HSE03+SOC predicts that a (11-20)-oriented surface of Y2CF2 [P-3m1, no. 164] (d_slab = 7.3 Å) has a calculated band gap of 1.6 eV.
PBEsol+DMFT gives Ta2WTiC4 [I-4m2, no. 119] a calculated band gap of 0.0 eV.
hybrid DFT (HSE06) gives a (11-20)-oriented surface of Au2AgZn [R-3m, no. 166] (d_slab = 7.2 Å) a calculated band gap of 0.0 eV.
DFT (r2SCAN) predicts that La2Pt2SiGe3 [Amm2, no. 38] has a calculated band gap of 0.0 eV.